| formula | space group | system | functional | remark | surface energy [J/m²] |
|---|---|---|---|---|---|
| Cu2Sb-type AlGeMn | P4/nmm | (100) surface plane, 7.7 Å film | PET-OMat-S (machine-learned potential) | - | 1.33 |
| AuS2Y | P3m1 | (11-20) surface plane, 6.6 Å film | revPBE | doubtful: it includes the strain energy of another functional's geometry | 0.28 |